First-principles data

lead hafnium zirconium oxide Pb₂HfZrO₆ in P4/mmm; mBJ (remark: doubtful); effective mass of electrons: 0.34 m₀